WC predicts that C-site O in Na5C3N6 [Im-3m] (1-in-6 replacement) (remark: doubtful) has an average DOS within approximately ±0.4 eV of the Fermi level of 0.321 states/eV per atom.
GGA-PBEsol gives the neutral W vacancy in WMoC [P21212] (supercell of 24 atoms) an average DOS within approximately ±0.4 eV of the Fermi level of 0.498 states/eV per atom.
DFT-LDA gives 312 MAX phase Ti3C2Ge an average DOS within approximately ±0.4 eV of the Fermi level of 0.318 states/eV per atom.
GGA-PBE predicts that YNbV5Sn6 [Cmm2] has an average DOS within approximately ±0.4 eV of the Fermi level of 0.662 states/eV per atom and an enthalpy of mixing ΔH_mix from the P6/mmm end members YNb6Sn6 and YV6Sn6 of 8.698 meV/atom.
DFT-LDA gives HfTi2N3 [P-3m1] (remark: doubtful: the k-mesh, or the interpolation on it, may be too coarse) an average DOS within approximately ±0.4 eV of the Fermi level of 0.374 states/eV per atom.
DFT-LDA predicts that B2 MnV has an average DOS within approximately ±0.4 eV of the Fermi level of 0.541 states/eV per atom.
GGA-PBEsol predicts that ZrTa5C6 [P-3m1] has an average DOS within approximately ±0.4 eV of the Fermi level of 0.302 states/eV per atom.
GGA-PBE gives a neutral H interstitial in rhombohedral Sb [R-3m] (32-atom cell) an average DOS within approximately ±0.4 eV of the Fermi level of 0.262 states/eV per atom.
r²SCAN+rVV10 predicts that N-site C (next to 6 Hf) in Hf2Ti3N5 [R-3m] (20% C doping) has an average DOS within approximately ±0.4 eV of the Fermi level of 0.361 states/eV per atom.
GFN1-xTB (tight binding) gives MoSi3C4 [P3m1] (remark: doubtful: the average over energy may be far from the value at the Fermi level itself, and can even change the other way) an average DOS within approximately ±0.4 eV of the Fermi level of 0.431 states/eV per atom.
GGA-PBE gives Ni5Zn2Al3 [P4/mmm] an average DOS within approximately ±0.4 eV of the Fermi level of 0.487 states/eV per atom.
r²SCAN predicts that O-site F (next to 3 V) in Al3V3C4O4 [Pm] (12.5% F doping) has an average DOS within approximately ±0.4 eV of the Fermi level of 0.205 states/eV per atom, a spin polarization near the Fermi level of 65.49 %, a M_tot per cell of 6.122 μB and a maximum atom-resolved spin moment of 1.304 μB.
r²SCAN+rVV10 predicts that Sb substituting for Pb in TiPbS2Se2 [P3m1] (1 in 4) has an average DOS within approximately ±0.4 eV of the Fermi level of 0.303 states/eV per atom.
revPBE predicts that MnCoAlIn [Imma] has an average DOS within approximately ±0.4 eV of the Fermi level of 0.871 states/eV per atom, a spin polarization near the Fermi level of -38.38 % and a maximum atom-resolved spin moment of 2.547 μB.
GGA-PBE gives B substituting for Si (site 6 of 6) in CSi3 [P3m1] (1 in 24) (remark: doubtful: the average over energy may be far from the value at the Fermi level itself, and can even change the other way) an average DOS within approximately ±0.4 eV of the Fermi level of 0.137 states/eV per atom.
r²SCAN gives the neutral Sn vacancy in A15 Zr3Sn (supercell of 32 atoms) an average DOS within approximately ±0.4 eV of the Fermi level of 1.227 states/eV per atom.